Computed values

Formula, Symmetry, System, Functional, Calculated band gap [eV]
Ta2ZrSi3C6, "P3m1, No. 156", -, HSE12s, 0.00
Na2GeMoN4, "I-4, No. 82", -, GGA-PBEsol, 1.72
Sr3LaFe4C4, "I4mm, No. 107", with the lattice vectors of Ca3LaFe4C4, HSE, 0.00
LiSeO3F, "C2/m, No. 12", with the lattice vectors of LiSO3F, HSE06+D3(BJ), 6.13
HfPt2S6, R-3, -, HSE06+D3(BJ), 1.98
HfSnS2Se2, P-3m1, -, HSE06+D3(BJ), 0.73
YSO, "Cmce, No. 64", -, HSE, 2.17
Ga3AlSb3As, Pm, -, HSE, 0.25